{"compound": "β-ZrF4(100)", "system": "reaction Zr* + 4 F* + NMe3(g) → Zr vacancy + ZrF4(NMe3)(g) at a top Zr atom (originally bonded to 6 F), 1.54 nm² cell", "method": "r²SCAN+rVV10", "remark": "not checked against measurements", "overall energy of reaction per atom etched [eV]": 2.22}
{"compound": "fluorinated m-HfO₂(1̄11) with 18.3 F/nm²", "system": "reaction Hf* + 4 F* + 3 Sn(acac)2(g) → Hf vacancy + HfF(acac)3(g) + 3 SnF(acac)(g) at a top Hf atom (originally bonded to 6 F; already out on the surface, 6.3 Å from its lattice site), on a reconstructed surface, cell area 1.31 nm²", "method": "ωB97M-V//r²SCAN+rVV10", "remark": "r2SCAN+rVV10 missed its lab check on which materials etch; the surface has many rebuilt forms, and lower ones may exist; the surface is metastable, as it has a lower form", "overall energy of reaction per atom etched [eV]": 1.59}